Compound & Symmetry & Case & Method & Remark & Result \\
\hline
amorphous In-Zn oxide (In:Zn = 2:1) & - & In atom (neighbours O at 2.07, 2.18, 2.18, 2.20 and 2.32 Å; H at 2.00 Å; nearest metal In at 3.06 Å; 2.0 Å from the defect) at an O vacancy holding one H (charge 0; as H on metal; the missing O was bonded to 3 In; nearest metals In at 1.8 Å, In at 2.3 Å, In at 2.3 Å, Zn at 3.1 Å and In at 3.5 Å) & r²SCAN & a learned potential made the glass; it may ionize in a larger cell; this form is never the stable one in HSE06 & net s spin on the atom (in its PAW sphere) 0.011 electrons; net p spin on the atom (in its PAW sphere) 0.013 electrons; net d spin on the atom (in its PAW sphere) 0.010 electrons \\
the reaction Pt(CH3)3(Cp)* + O* → Pt(CH2)(CH3)2(Cp)* + OH* on Pt(111) & - & - & harmonic transition-state theory on RPBE//rev-vdW-DF2 & an adsorbate's ring lies on the surface, and has nearly left its metal & log10 of the backward rate constant in s⁻¹ (300 °C, per site at unit coverages) -0.5 \\
first-order saddle point for formation of Ir(CO)$_{4}$ and OH from IrH(CO)$_{4}$ and atomic O via gas-phase abstraction & - & reaction in the triplet state & ωB97X-D3(BJ) & - & Ir-H distance (breaking bond) 1.65 Å; Ir-H Mayer bond order (breaking bond) 0.61; O-H distance (forming bond) 1.69 Å; O-H Mayer bond order (forming bond) 0.14 \\
gallium nitride & - & Be$_\text{Ga}$–Fe$_\text{Ga}$, charge 0, spin 3, about C1 symmetry, nucleus: Fe with 4 N at 1.96 to 1.98 Å, part of the defect and with the most spin & DD-PBE0 on HSE06 geometries & a state with opposed spins is lower; not HSE06's ground state & net spin on the atom (in its Voronoi cell) 4.078 electrons \\
wurtzite AlN & P63mc & Os on Al's site, charge +3, spin 1, about C3v symmetry, nucleus: Al with 4 N at 1.86 to 2.01 Å, 3.23 Å from the atom with the most spin, mean of 3 alike & DD-PBE0 on HSE06 geometries & - & quadrupole coupling eQVzz/h of ²⁷Al 11.6 MHz; net spin on the atom (in its Voronoi cell) 0.012 electrons \\
hafnium carbide & No. 225 & vacancy-mediated migration of silver, substituting for C, as a complex with a vacant C site & HSE06 on r2SCAN geometries & not checked against measurements; a hybrid on so coarse a k-mesh is unreliable in a metal; activation energies built on it missed their lab check & migration barrier (in all three dimensions) 3.85 eV \\
OCH$_{3}$-bearing α-cristobalite SiO$_{2}$(101), 4.9 per nm² & - & one impact of a neutral 25 eV Ar atom, incident along the surface normal, path 2.00 Å from H at 1.9 Å above the top and 1.51 Å from H at 0.6 Å above the top, substrate at 0 K, depths relative to the highest host atom, positive downward & r2SCAN molecular dynamics & one trajectory, not a mean & depth of the projectile (at 1.2 fs) -4.08 Å; depth of the projectile (at 7.1 fs) -3.43 Å; depth of the projectile (at 13 fs) -2.78 Å; depth of the projectile (at 19 fs) -2.14 Å; depth of the projectile (at 25 fs) -1.50 Å; depth of the projectile (at 31.1 fs) -0.86 Å \\
Cu(100), with half a layer of Cl in fourfold hollows (c(2×2)) & - & recoil ejection of CuCl from the surface, outward normal recoil on the CuCl moiety as a whole, bridging ligands shared with neighbours included, surface coordination 8 Cu-Cu/1 Cu-Cl/3 Cl-Cu, Cu 1.66 Å down from the highest atom, 1.01 nm² surface cell, 0 K & r2SCAN molecular dynamics & this method missed its lab check on differences between elements' cohesive energies; it probably has to squeeze past another atom; the threshold for a recoil of one of its atoms alone could be quite different & threshold recoil energy 6.06 eV; ratio of the threshold recoil energy to the frozen-atom removal energy 1.33 \\
gas-phase dissociative ionization e⁻ + Si(CH2tBu)F3 → SiF3 + CH2tBu⁺ (rearranged) + 2 e⁻ & - & - & CCSD(T)//ωB97X-D3(BJ) & not checked against measurements & thermochemical threshold energy at 0 K 10.86 eV \\
Ge–H bond of GeH(SiH$_{3}$)$_{2}$–H, a SiGe cluster model, cleaved by OH⁻ with N(CH$_{3}$)$_{4}$⁺ in water & - & extra explicit H2O: 3, etchant: 1 mol/L, preassociated, pathway: direct, no adduct & ωB97M-V/C-PCM//B3LYP-D4 & this method missed its lab check; the change with temperature is unreliable; rough, as its top isn't a saddle; ωB97M-V's barriers for Ge and SiGe are far above those from measured etch rates & log10 of the Eyring rate per bond in s⁻¹ (80 °C, 1 mol/L of preassociated etchant) -7.4 \\
amorphous phase of In-Ga-Zn-O with 1:3:2 cation stoichiometry & - & Zn atom (bonded to 4 O; to 5 O without the defect; 3.80 Å from the defect) at an O vacancy (charge 0; the missing O was bonded to 1 Ga and 3 Zn; nearest metals Zn at 1.2 Å, Ga at 1.4 Å, Zn at 3.0 Å, Zn at 3.2 Å and Ga at 3.2 Å) & r²SCAN & such values missed their lab check; a learned potential made the glass; includes a lasting rearrangement of the glass & quadrupole coupling C_Q of ⁶⁷Zn 28.5 MHz; field-gradient asymmetry η 0.42 \\
bare RuAl(110) & - & ordered monolayer of the carboxylic acid C12H22O2 (R-COOH → RCOO* + ½ H2, R = undec-10-enyl) & BEEF-vdW on rev-vdW-DF2 geometries & not checked against measurements; r2SCAN+rVV10's magnetism here may be an artefact; a small difference, which magnifies errors & reaction energy per added molecule (on going from 3.19 to 3.99 per nm², negative if favourable) -2.5 eV; reaction energy per added molecule (on going from 3.99 to 5.32 per nm², negative if favourable) -1.2 eV \\